Simulation summary

β-phase Ga2O3(-201) with an amorphous Al2O3 overlayer, Al atom (bonded to 4 O at 1.75 to 1.87 Å; 2.4 Å from the defect's centre; 0.1 Å into the amorphous Al2O3 from the interface) at an O vacancy with added H (charge +3; 1.6 Å into the amorphous Al2O3 from the interface) in a stack by PBEsol ΔSCF on HSE06 geometries (remark: atoms' shifts narrowly missed their lab check; one small model of the interface; the glass has partly ordered; includes a wider rearrangement of the stack; atoms move off their sites; the passivant doesn't stay bonded at the defect; the frozen core made Al's shifts 12% off in test molecules) => Al 2p core-level shift relative to the same atom in the defect-free structure 0.75 eV, Al 2p initial-state shift referenced to the same atom without the defect 0.80 eV, final-state relaxation contribution to the Al 2p BE shift vs. the same atom with no defect -0.05 eV
gas-phase dissociative ionization e⁻ + TiCl3(dmae) → TiCl3 + dmae⁺ (rearranged) + 2 e⁻, dmae: 2-dimethylaminoethoxo by B2GP-PLYP-D3(BJ)//ωB97X-D3(BJ) (remark: not checked against measurements) => thermochemical threshold at 0 K 9.35 eV
reaction CH3CH2OH* → CH3CH2O* + H* on Ir(111) precovered with 1.9 hfac per nm², 1.61 nm² cell, hfac: hexafluoroacetylacetonate by rev-vdW-DF2 (remark: this method missed its lab check on clean surfaces' barriers; the clean surface's cell may differ in width) => ΔΔE_TS (covered − clean, each vs. gas phase) 0.02 eV
alpha-Al2O3 (R-3c), La on Al's site next to a vacancy of O, net spin 0 μB at charge 0 and 1 μB at charge -1 by HISS + one-dimensional multiphonon theory with HSE06 coupling (remark: such values missed their lab check badly, and real capture can be far faster) => direct nonradiative multiphonon electron capture cross section at room temperature, initial charge state 0 5.8e-17 cm²
β-Si3N4(0001) with 6.0 NH2 and 6.0 NH per nm², band of the twist of CH2 bonded to two C (the higher in wavenumber of 2 such; one mode per cell) at the reacting site after the step Ru(chd)(CO)3 → Ru(chd)(CO)2* + CO (chd = 1,3-cyclohexadiene), 1.5 nm² cell by rev-vdW-DF2 (remark: such values missed their lab check in r2SCAN+rVV10; the product may have lower forms) => harm. freq. 1214 cm⁻¹
an As vacancy near the interface of pseudomorphic Al0.25Ga0.75As on GaAs(001), 3.5 Å into the GaAs from interface 1, at a site bonded to 4 Ga, Fermi level at the VBM of GaAs, against grey As by hybrid DFT (HSE06) (remark: one site in one model; the defect moves or rebonds away from this site; not converged with the cell's size; not checked against measurements) => formation energy for a defect charge of -2 5.54 eV, formation energy for a defect charge of -3 6.26 eV
bixbyite diindium trioxide, substitutional Cr impurity at the In site (CrIn), +2 charge state, spin-1/2, at the In site with 6 O neighbors at an average distance of 2.19 Å, near-C2 symmetry by r2SCAN on HSE06 geometries => summed spin population Σρ(Cr) 1.12 electrons, summed spin population Σρ(In) 0.02 electrons, summed spin population Σρ(O) -0.14 electrons
substrate-free ZrO2 film 6 cation layers thick, cut parallel to the (101) plane of the tetragonal P42/nmc crystal, indices based on a 3.6 × 3.6 × 5.2 Å unit cell, no adsorbates, 2 Lu_Zr + 1 V_O per 45 Å² cell, dopants at the slab center by LDA on r2SCAN+rVV10 geometries (remark: not checked against measurements; the doped film is only metastable) => lutetium dissolution energy (bixbyite Lu2O3 in, monoclinic ZrO2 out) -0.026 eV per Lu, magnitude of the dopant-induced change in the vacuum potential step across the slab 0.01 eV
ClF3 on amorphous HfO2 (6.7 F per nm²), adsorbed as the whole molecule, 0.84 per square nanometre by r2SCAN+rVV10 (remark: not checked against measurements; partly dissociated, with a bond stretched by over 18%; one small patch, and a learned potential made the glass; the surface is metastable, as it has a lower form; at best metastable, as a reacted form is lower in r2SCAN+rVV10) => adsorption energy E_ads (negative = exothermic) -1.20 eV
gaseous RuF(OH), name: fluoro(hydroxo)ruthenium by binary-encounter-Bethe (BEB) theory on G0W0 levels//ωB97X-D3(BJ) (remark: not checked against measurements) => total electron-impact ionization cross section at the peak 9.00 Å², electron ionization (EI) cross-section peak energy 91 eV
Si-doped wurtzite Al0.75Sc0.25N with Si on 6.25% of cation sites and charge-compensating vacancies on 2.08% of cation sites, (0001) film, εxx = εyy = +2%, single SQS cell (Al32Sc12Si3N48), lowest unconstrained switching pathway found, 48 f.u. switched by DFT (r2SCAN) (remark: not checked against measurements) => energy barrier to polarisation reversal, ΔEb 56.0 meV per formula unit
a-InGaZnO (In:Ga:Zn = 2:1:1), Zn atom (bonded to 5 O and 1 H; to 5 O without the defect; 2.12 Å from the defect) at an O vacancy with one H 2.1 Å away (charge -1; as H on metal; the missing O was bonded to 2 Ga and 1 Zn; the metals nearest to the vacant site are Ga at 1.6 Å, Zn at 1.9 Å, Ga at 1.9 Å, Ga at 2.7 Å and Zn at 3.4 Å) by HSE06 on r2SCAN geometries (remark: such values missed their lab check; a learned potential made the glass; it may ionize in a larger cell; metals trap two of the electrons, and in HSE06 such forms are almost never as stable as charge +1) => C_Q(⁶⁷Zn) 14.4 MHz
low-cristobalite SiO2(101) (single-silanol coverage: 4.9 nm⁻²), band of the torsion of OH bonded to Si (one mode per cell) at the reacting site after the step O-H* + SiMe3(OMe) → O-SiMe2(OMe)* + CH4, cell covering 1.6 square nanometres by DFT (PBEsol) (remark: not checked against measurements; the product may have lower forms; less sure, as it couples to atoms that were held; rough, from few k-points) => IIR per cell (in-plane, x + y) 100 km/mol
the aqueous conversion of [MoO2(C3H2O4)(C3H3O4)(H2O)]⁻ (distorted octahedral, singlet, ligand bound by 3 carboxyl O, protonated at carboxyl O) to [MoO2(C3H3O4)2(OH)]⁻ (octahedral, singlet, ligand bound by 3 carboxyl O, protonated at carboxyl O ×2), balanced by liquid water; ligand, in any protonation state: malonate by LC-ωPBE-D3(BJ)/SMD//B3LYP-D4 with no outer waters (remark: not checked against measurements) => standard Gibbs energy difference (products − reactants) at 25 °C -1.0 kJ/mol
wurtzite CdS (P63mc) with Br on 2.78% of the S sites (5.5×10²⁰ cm⁻³), periodic array of neutral dopants, at the undoped r2SCAN+rVV10 lattice, no spin-orbit coupling by LAK on r2SCAN geometries (remark: the same calculation in HSE06 missed its lab check) => Moss–Burstein shift from rigid-band filling of the pure host to the same electron concentration 1.026 eV, m*_opt (undoped host, rigid bands, same electron concentration) 0.382 m_e, unscreened Drude plasma frequency of the pure host with equivalent rigid-band electron doping 1.41 eV
hexagonal La2O3 (P-3m1), Fe on La's site, net spin 5 μB at charge +4 and 4 μB at charge +3 by HISS (remark: the same atoms are lower as another defect; may be a broken-symmetry spin state; the host itself traps this carrier about as well; this method missed its lab check) => (+4/+3) CTL above the VBM 0.42 eV, (+4/+3) CTL below the CBM 5.48 eV
a-InGaZnO (In:Ga:Zn = 1:1:4), Zn atom (bonded to 4 O; 3.61 Å from the defect) at an O vacancy holding one H (charge -1; as H on metal; the missing O was bonded to 2 Ga and 2 Zn; nearest metals Zn at 1.3 Å, Ga at 1.9 Å, Ga at 2.4 Å, Zn at 2.5 Å and Zn at 2.9 Å) by DFT (r2SCAN) (remark: not checked against measurements; a learned potential made the glass; metals trap two of the electrons, and in HSE06 such forms are almost never as stable as charge +1; without the cell's charged background, about 0.2 eV higher per unit of positive charge; with the core hole its sign may differ) => initial-state Zn 1s binding energy relative to the average for zinc in the defect-free film 0.11 eV, initial-state Zn 1s core-level binding energy shift relative to the same atom in the defect-free structure -0.08 eV
amorphous ternary oxide containing indium and zinc in a mole ratio of 2 to 1, O atom (bonded to 3 In and 1 Zn at 1.91 to 2.46 Å), defect-free, melt-quenched sample 6 by LAK on r2SCAN geometries (remark: such values missed their lab check; a learned potential made the glass) => electric quadrupole coupling constant C_Q of the O-17 nucleus 3.17 MHz
adsorbed SiH3CH3 → adsorbed SiH2CH3 + adsorbed H on Co/Si-terminated CoSi(100) bearing 3.2 Me-amd ligands per nm², 1.56 nm² cell, Me-amd: N,N'-dimethylacetamidinate by harmonic transition-state theory on rev-vdW-DF2 (remark: this method missed its lab check on clean surfaces' barriers; the layer has a lower arrangement that the search missed) => log10 of the reactive sticking probability at 300 °C, assuming no blocking by the layer -5.6
Ga2O3 in the amorphous phase, Ga atom (bonded to 4 O; 3.85 Å from the defect) at interstitial H (charge +1; as a hydroxyl; nearest metals Ga at 2.4 Å, Ga at 2.4 Å, Ga at 2.8 Å, Ga at 3.0 Å and Ga at 3.3 Å) by DFT (r2SCAN) (remark: such values missed their lab check; a learned potential made the glass) => ⁷¹Ga quadrupole coupling constant (C_Q) -8.9 MHz, ηQ 0.48
nucleophilic cleavage by F⁻ of the Si–N bond in the SiF3-NHSi(OH)3 cluster model of Si3N4 in aqueous media, with 3 extra explicit water molecules and 1 M etchant, via an associative route by ωB97M-V/SMD//B3LYP-D4 (remark: this method missed its lab check; ωB97M-V's Si-N barriers are far below those from measured etch rates) => effective activation Gibbs energy at 25 °C (maximum rise above the lowest preceding minimum, reactants included) 51.5 kJ/mol, per-bond log10 TST rate (rate in s⁻¹) for 1 M etchant at T = 25 °C 3.8
amorphous In-Ga-Zn oxide (In:Ga:Zn = 3:2:1), O atom (bonded to 2 In and 1 Ga; 2.88 Å from the defect) at interstitial H (charge -1; as H on metal; nearest metals Zn at 1.8 Å, In at 1.9 Å, Ga at 2.6 Å, Ga at 3.0 Å and In at 3.0 Å) by DFT (r2SCAN) (remark: not checked against measurements; a learned potential made the glass; usually not the lowest form at this charge; without the cell's charged background, about 0.2 eV higher per unit of positive charge; with the core hole its sign may differ) => initial-state O 1s binding energy relative to the average for oxygen in the defect-free film -0.17 eV, initial-state O 1s core-level binding energy shift relative to the same atom in the defect-free structure -0.29 eV
Al3Ti (titanium trialuminide) (I4/mmm), pair made of the N interstitial and a Ti-site vacancy (N_i–V_Ti), D0_22 structure by LAK + defect scattering theory (remark: not checked against measurements) => Δρ0,avg/c in the dilute limit 33.7 μΩ cm per at.%
bare GaN(10-10) surface, intact adsorbed CO, surface coverage 1.01 nm⁻² by r2SCAN on r2SCAN+rVV10 geometries => ΔE_vac relative to the adsorbate-free surface 0.64 eV
GaAs (gallium monoarsenide), substitutional Au impurity at the Ga site (AuGa), charge 0, spin 1, about C3v symmetry, nucleus: As with 3 Ga at 2.43 to 2.46 Å and 1 Au at 2.53 Å, 2.53 Å from the atom with the most spin, mean of 3 alike by r2SCAN on HSE06 geometries (remark: the ground state is unsure; sensitive to the k-mesh) => Voronoi spin population of the atom 0.242 electrons
clean Co(0001), ordered monolayer of the alkyne C8H6 (R-C≡CH → RCC* + ½ H2, R = phenyl), molecules packed at 4.76 per nm², 2 to a cell by optB88-vdW on rev-vdW-DF2 geometries (remark: not checked against measurements; noisy by about 0.05 eV) => work function Φ of the uncoated substrate 5.23 eV
the aqueous cleavage of the Si-N bond of Si(OH)3-NHSi(OH)3 (a cluster model of silicon nitride) by H3PO4, 3 further explicit waters, etchant at 1 mol/L, associative path by PBE0-D3(BJ)/SMD//B3LYP-D4 (remark: this method missed its lab check; in ωB97M-V/SMD it lies below a neighboring minimum, so is no barrier from that side) => G(TS2) − G(separated reactants) for H transfer at 25 °C 7.8 kJ/mol
mono-F-terminated Si(110), one F per top-layer Si, etch step (*Si)SiF3 + Br(g) → *Si• + SiBrF3(g) (Br• breaking the last Si-Si back bond; once the site has reacted with 2 F2), simulation cell with a 1.25 nm² cross-section parallel to the surface by HSE06-D3(BJ)//r2SCAN+rVV10 (remark: this method missed its lab check on barriers; a lower path may exist; semilocal DFT tends to lower or remove radicals' barriers) => Ea from the adsorbed state 0.71 eV, reverse reaction barrier with the products still adsorbed 3.58 eV, effective activation energy Ea,eff (largest uphill climb from any state to a later one, desorption included) 0.71 eV
antipolar Pbca phase of HfO2 with Sc substituted on 6.25% of the cation sites and 1.56% of the O sites vacant for charge compensation, Hf30Sc2O63 SQS supercell, one configuration, matched to the polar phase's (001) plane at +2% biaxial strain, own lowest-energy orientation by DFT (r2SCAN) (remark: not checked against measurements) => shortest lattice parameter of the pseudocubic cell 4.938 Å, middle pseudocubic lattice parameter 5.130 Å, longest pseudocubic lattice constant 5.345 Å
Ni atom inserted into amorphous GeS2, defect charge 0, ensemble average over cells by PBEsol on r2SCAN geometries (remark: not checked against measurements; a learned potential made the glass; the guest binds to a flaw of the glass in some cells; charge or spin leaves the guest in some cells; an electronic state is unsure) => barrier for 10 Å migration out of its deepest site 1.60 eV
an O vacancy in amorphous Ga-Zn oxide (Ga:Zn = 1:5), 150-atom sample no. 6 by HSE06 (relaxed in HSE06) (remark: a learned potential made the glass; not checked against measurements; the RPA puts such levels lower in energy) => EC − ε(+2/0) with each charge state at its lowest-energy site -0.22 eV
rhombohedral perovskite lanthanum aluminium oxide, pair made of a substitutional Mg impurity at the Al site and a substitutional Sr impurity at the La site (MgAl–SrLa), charge 0, atom: Sr with 12 O at 2.58 to 2.89 Å and 2 Al at 3.24 to 3.25 Å, part of the defect by HSE06 ΔSCF on r2SCAN geometries (remark: such values missed their lab check, which had only other elements) => Sr 3d BE shift referenced to the strontium-on-lanthanum defect with charge -1 0.44 eV